Simulation summary

Within HSE06, Sn on Se's site in MgZnSe2 (P-4m2) (an ordered alloy) (remark: this charge state isn't settled) is found to have a d$_{NN}$(Sn–Se) at q = +4 of 2.76 angstrom, a Sn displacement from the ideal lattice site, charge state +4 of 1.82 angstrom, a d$_{NN}$(Sn–Se) at q = +3 of 2.74 angstrom, a Sn displacement from the ideal lattice site, charge state +3 of 1.43 angstrom, a d$_{NN}$(Sn–Zn) at q = +2 of 2.64 angstrom and a Sn displacement from the ideal lattice site, charge state +2 of 1.28 angstrom.